[hybrid DFT (HSE06)] Ca₂CoH₅ (space group I4mm, no. 107): theoretical minimum direct band gap = 1.47 eV, theoretical band gap in the presence of spin-orbit coupling = 1.24 eV